First-principles data

gaseous MoCp(OH)⁺, quartet, cation of: (cyclopentadienyl)(hydroxo)molybdenum | PBE0-D3(BJ)//ωB97X-D3(BJ) (remark: the doublet is spin-contaminated, so the true gap may differ much) | electronic energy of the doublet relative to the quartet 0.49 eV
gaseous ReF4, name: rhenium tetrafluoride | ωB97M-V//ωB97X-D3(BJ) (remark: the doublet is spin-contaminated, so the true gap may differ much) | electronic energy of the doublet relative to the quartet 0.21 eV
gaseous Co(tBu-dad), name: (1,4-di-tert-butyl-1,4-diazabutadiene)cobalt | r2SCAN-D4//ωB97X-D3(BJ) (remark: the doublet is spin-contaminated, so the true gap may differ much; a ground state's spin is unsure) | electronic energy of the doublet relative to the quartet 0.04 eV
gaseous Co(SiH3)⁻, quartet, anion of: (silyl)cobalt | r2SCAN-D4//ωB97X-D3(BJ) (remark: the doublet is spin-contaminated, so the true gap may differ much; a ground state's spin is unsure) | electronic energy of the doublet relative to the quartet 0.07 eV
gaseous PtCl2⁺, quartet, cation of: platinum dichloride | B2GP-PLYP-D3(BJ)//ωB97X-D3(BJ) | electronic energy of the doublet relative to the quartet 0.11 eV
gaseous Co(MeCp)⁻, quartet, anion of: (methylcyclopentadienyl)cobalt | r2SCAN-D4//ωB97X-D3(BJ) (remark: the doublet is spin-contaminated, so the true gap may differ much) | electronic energy of the doublet relative to the quartet 0.35 eV
gaseous MoCp(NO)⁻, quartet, anion of: (cyclopentadienyl)(nitrosyl)molybdenum | PBE0-D3(BJ)//ωB97X-D3(BJ) (remark: the doublet is spin-contaminated, so the true gap may differ much) | electronic energy of the doublet relative to the quartet 0.45 eV
gaseous Re(OH)3⁻, quartet, anion of: trihydroxorhenium | r2SCAN-D4//ωB97X-D3(BJ) | electronic energy of the doublet relative to the quartet 0.12 eV